Computed values

Task: estimate the HSE06 result for P substituting for the Si atom at a dangling-bond site (three Si back bonds) near the Si2N2O/Si(001) interface (1.0 Å deep in Si, measured from interface 2) (remark: one site in one model).
Answer: total spin moment in charge state 0 0.00 μ_B, nearest-neighbour distance of the P atom (P–Si), q = 0 2.324 Å and atomic charge of P in the intrinsic atomic orbital basis, charge state 0 -0.26 e